Simulation summary

[DFT-PBEsol] tetragonal ordered CdS0.5Se0.5 (P-4m2), neutral Se-on-S antisite (Se_{S}), under +1.5% of biaxial strain in the (001) plane, 32-atom cell: mean outward relaxation of the nearest neighbours around the defect = 0.088 angstrom, largest displacement magnitude among host-lattice atoms = 0.088 angstrom
[PBE+D3(BJ)] rhombohedral Sb2Se3 (R-3m), neutral Sb vacancy, 35-atom cell: mean outward relaxation of the nearest neighbours around the defect = -0.004 angstrom, largest displacement magnitude among host-lattice atoms = 0.121 angstrom